a single Cu adatom on Co(0001) with Pd in a quarter of its top layer by RPBE (remark: the added element's arrangement is assumed) => minimum adatom–Co distance at the TS of the lowest-barrier hop 2.33 Å, vertical distance above the clean surface's outermost atom at the saddle of the minimum-barrier hop 1.81 Å, Bader charge at the saddle point for the most favorable hop 0.08 e, adatom spin moment magnitude (Hirshfeld) at the lowest-barrier hopping saddle point 0.04 μB